First-principles data

Within HSE06, a magnesium atom occupying a gallium lattice site complexed with a nitrogen vacancy (MgGa–VN) in alpha-gallium mononitride (charge +1, spin 1/2, about Cs symmetry, nucleus: Ga with 3 N at 1.89 to 1.90 Å, with the most spin, mean of 2 alike) (remark: this charge is never the stable one; the isotropic part lacks core polarization) is found to have a principal ⁶⁹Ga hyperfine value (smallest in size) of 60.4 MHz, a principal ⁶⁹Ga hyperfine value (middle in size) of 60.6 MHz and a principal ⁶⁹Ga hyperfine value (largest in size) of 156 MHz.